Computed values

r2SCAN gives the V_Hf (q = 0) defect in Fe7 Hf2 (space group C2/m) (36-atom cell) a mean density of states in a window of roughly ±0.4 eV centred on EF of 0.653 states/eV per atom, a spin polarization around the Fermi energy of -33.42 %, a total magnetic moment per cell of 63.15 Bohr magnetons and a highest spin magnetic moment among all atomic sites of 2.805 Bohr magnetons.
HSE06 predicts that Au2 Ga4 Sc3 (space group C2/m) has a mean density of states in a window of roughly ±0.4 eV centred on EF of 0.363 states/eV per atom.
TM predicts that In3 Mg19 Sn2 (space group P1) (middle pair) has a mean density of states in a window of roughly ±0.4 eV centred on EF of 0.441 states/eV per atom.
PBEsol gives the V_N (q = 0) defect (site 3 of 3) in In4 N3 P1 (space group P3m1) (32-atom cell) a mean density of states in a window of roughly ±0.4 eV centred on EF of 0.152 states/eV per atom.
PBEsol gives NbV5CoRh (space group Pmm2) a mean density of states in a window of roughly ±0.4 eV centred on EF of 1.045 states/eV per atom, a G_VRH of 106.3 GPa, a Hill-averaged Young's modulus of 275.6 GPa, a highest Γ-point phonon frequency of the simulation cell of 353.7 cm-1, a mixing enthalpy with respect to Pm-3 Nb6CoRh and Pm-3 V6CoRh of 34.29 meV atom⁻¹ and a Poisson's ratio (Voigt–Reuss–Hill average) of 0.297.
r2SCAN-L predicts that Mo2 S8 Ti1 W1 (space group P3m1) has a mean density of states in a window of roughly ±0.4 eV centred on EF of 0.152 states/eV per atom.
r2SCAN gives the Co_Al (q = 0) defect in Al4 Co1 Fe2 (space group I4/mmm) (28-atom cell) (remark: doubtful: the average over energy may be far from the value at the Fermi level itself, and can even change the other way) a mean density of states in a window of roughly ±0.4 eV centred on EF of 0.568 states/eV per atom.
rev-vdW-DF2 gives a neutral Zn interstitial in LaPt2Zn2 (space group P4/mmm) (30-atom cell) a mean density of states in a window of roughly ±0.4 eV centred on EF of 0.468 states/eV per atom.
rMS-RPBEl predicts that indium(III) antimonide-IV (space group Cmcm) has a mean density of states in a window of roughly ±0.4 eV centred on EF of 0.386 states/eV per atom.
PBEsol gives Cu1 La1 Mg4 (space group P-62m) a mean density of states in a window of roughly ±0.4 eV centred on EF of 0.654 states/eV per atom.
AM05 predicts that the V_Nb (q = 0) defect in F5 Nb2 (space group Im-3m) (42-atom cell) (remark: doubtful: the average over energy may be far from the value at the Fermi level itself, and can even change the other way) has a mean density of states in a window of roughly ±0.4 eV centred on EF of 0.264 states/eV per atom.
r2SCAN predicts that the V_Y (q = 0) defect in Mg1 Te5 Y4 (space group I4/m) (30-atom cell) has a mean density of states in a window of roughly ±0.4 eV centred on EF of 0.458 states/eV per atom.
OFR2 gives the O_N defect (site 1 of 2) in C1 N2 Ta3 (space group P-6m2) (1 in 16) a mean density of states in a window of roughly ±0.4 eV centred on EF of 0.341 states/eV per atom.
HSE06 predicts that the V_Y (q = 0) defect in C1 Rh2 Ru1 Y1 (space group P4/mmm) (30-atom cell) (remark: doubtful: the average over energy may be far from the value at the Fermi level itself, and can even change the other way) has a mean density of states in a window of roughly ±0.4 eV centred on EF of 0.495 states/eV per atom.
HSE12s predicts that Au1 Co2 Zr3 (space group P4/mmm) (remark: doubtful: the cells may be in different spin or electronic states, so their differences needn't come from the stated change) has a mean density of states in a window of roughly ±0.4 eV centred on EF of 0.566 states/eV per atom.
r2SCAN gives Ge4 Mo2 V1 Zr3 (space group Amm2) a mean density of states in a window of roughly ±0.4 eV centred on EF of 0.545 states/eV per atom, a G_VRH of 94.88 GPa, a Hill-averaged Young's modulus of 239.1 GPa, a mixing enthalpy with respect to P4/mbm V2MoGe2 and P4/mbm Zr2MoGe2 of 39.32 meV atom⁻¹, a Poisson's ratio (Voigt–Reuss–Hill average) of 0.260 and a vL (polycrystal) of 6.100 km/s.
r2SCAN+SOC predicts that Sn substituting for Al in ScTiCu4GaAl (space group P4/mmm) (1 in 4) has a mean density of states in a window of roughly ±0.4 eV centred on EF of 0.300 states/eV per atom.
r2SCAN predicts that La substituting for Ti in Ti3Sn (space group Pm-3m) (1 in 24) has a mean density of states in a window of roughly ±0.4 eV centred on EF of 1.298 states/eV per atom.
vdW-DF-C09 gives Pt3 Si5 Ti1 V1 (space group P3m1) a mean density of states in a window of roughly ±0.4 eV centred on EF of 0.616 states/eV per atom.
LDA predicts that the Al_Fe defect in Fe2 Pd5 (space group P-1) (1 in 8) has a mean density of states in a window of roughly ±0.4 eV centred on EF of 0.810 states/eV per atom, a spin polarization around the Fermi energy of -55.33 %, a total magnetic moment per cell of 27.53 Bohr magnetons and a highest spin magnetic moment among all atomic sites of 3.134 Bohr magnetons.
HSE06 predicts that the Hf_Sc defect (next to 4 Ag, 3 Ga and 1 Zn) in Ag2 Ga1 Sc4 Zn1 (space group R-3m) (1 in 16) has a mean density of states in a window of roughly ±0.4 eV centred on EF of 0.537 states/eV per atom.
BEEF-vdW predicts that the Al_Sn defect (site 2 of 3) in Ir1 La2 Sn8 (space group Cmmm) (1 in 24) has a mean density of states in a window of roughly ±0.4 eV centred on EF of 0.434 states/eV per atom.
SOGGA predicts that the Hg_Cu defect in As4 Cu2 Sr3 Zn2 (space group P-3m1) (1 in 6) has a mean density of states in a window of roughly ±0.4 eV centred on EF of 0.179 states/eV per atom.
r2SCAN predicts that the P_C defect in Al1 C2 Nb4 Zn1 (space group P-6m2) (1 in 8) has a mean density of states in a window of roughly ±0.4 eV centred on EF of 0.468 states/eV per atom.